Calculated properties

With RPBE, we obtain for the (111) surface of TiAuAl2 in P4/mmm (remark: on (111), nearest to Al) an energy of N2's fragments side by side in RPBE of -2.53 eV.
Calculations on the (111) facet of PuFeC2 in No. 38 with RPBE (remark: on the PuFe side of (111), nearest to C and Fe) yield an energy of N2's fragments side by side in RPBE of -0.78 eV.
With RPBE, we obtain for the (100) facet of CaNd2SnC in No. 123 (remark: on the CaNdC side of (100), nearest to C) an energy of N2's fragments side by side in RPBE of -2.21 eV.
With RPBE, we obtain for the (110) surface of Mo2AlB2 in P4/mbm (remark: on the Mo side of (110), nearest to B and Mo) an energy of N2's fragments side by side in RPBE of -1.96 eV.